First-principles data

Within PBEsol+DMFT, ordered W0.5Mo0.5S0.5Se1.5 (space group P3m1) is found to have a largest lasting moment of a d shell in the paramagnet of 0.094 μB and a largest instantaneous moment of a d shell of 1.744 μB.